## MgY2Rh4P3 in C222, substitutional Lu impurity at the Y site, 1/6 substitution
r2SCAN meta-GGA results
energy of substitution: 0.25 eV